Simulation summary

compound	space group	theory	Al-site bond length averaged over the 4 nearest neighbours [Å]
Ag2AlGaSe2Te2	C2	HSE06	2.515
Al3P2Sb	Cm	r2SCAN	2.476